ZrGeSb (space group P4/nmm, tetragonal) (partner: Mg(0001), face: (0 0 1)) was studied in DFT-r2SCAN, where its work of adhesion at the interface with Mg(0001) calculated with the r2SCAN functional equals 1.56 J/m², its wetting ratio W_ad/2γ with Mg(0001) (r²SCAN) equals 1.274 and its r2SCAN interface energy with Mg(0001) equals -0.09 J/m².
a fcc Ni(110)/hcp Tl(0001) junction was studied in r²SCAN+rVV10, where its W_sep equals 2.38 J/m², its shortest interatomic distance across the interface equals 2.63 Å and its contact potential equals 0.645 eV.
Within r²SCAN+rVV10 with HSE06 band edges, HfSe₂ monolayer in contact with W(110) (remark: this method failed a lab check: a barrier's change between two contacts, against spectra) is found to have an electron barrier height of 0.250 eV and a hole barrier height of 0.886 eV.
CrB-type NiB(010)/perovskite SrBiO₃(010) was studied in r²SCAN+rVV10 with HSE06 band edges (remark: this method failed a lab check: a barrier's change between two metals on one substrate), where its electron barrier height equals -0.0430 eV and its hole barrier height equals 1.13 eV.
the (021) Fe₃In surface (space group Pmmn, orthorhombic) was studied in DFT-r2SCAN (remark: perhaps lowered by a distortion), where its surface energy γ equals 1.45 J/m².
a fcc Pd(111)/rhombohedral ZrCl₂(0001) junction was studied in r²SCAN+rVV10, where its shortest interatomic distance across the interface equals 2.75 Å and its dipole potential step across the interface equals 1.12 eV.
Within r²SCAN+rVV10, a cubic LiZn(111)/NaTl-type LiGa(111) junction is found to have a W_sep of 1.78 J/m², a shortest interatomic distance across the interface of 2.62 Å and a contact potential of -0.162 eV.
a CsCl-type NdHg(100)/brownmillerite Ba₂In₂O₅(100) junction was studied in r²SCAN+rVV10, where its shortest interatomic distance across the interface equals 2.12 Å and its dipole potential step across the interface equals -0.0854 eV.
a cubic GaN(110)/orthorhombic Rb₂S₅(001) junction was studied in r²SCAN+rVV10, where its W_sep equals 0.498 J/m², its shortest interatomic distance across the interface equals 2.49 Å and its dipole potential step across the interface equals 1.69 eV.
Within r²SCAN+rVV10, Fd-3m LaNi2(100) on P-31m CaSb2O6(10-12) is found to have a shortest interatomic distance across the interface of 2.00 Å and a dipole potential step across the interface of -1.17 eV.
a tetragonal SrO₂(001)/rhombohedral KYS₂(0001) junction was studied in r²SCAN+rVV10, where its W_sep equals 0.216 J/m², its shortest interatomic distance across the interface equals 2.61 Å and its dipole potential step across the interface equals 0.175 eV.
a hexagonal NbAu₂(101̄0)/orthorhombic BaSiO₃(001) junction was studied in r²SCAN+rVV10, where its shortest interatomic distance across the interface equals 2.18 Å and its dipole potential step across the interface equals 3.79 eV.